Calculated properties

compound, symmetry, functional, calculated E_g^dir [eV]
NaAgCdSnO4, I-4, HSE, 1.771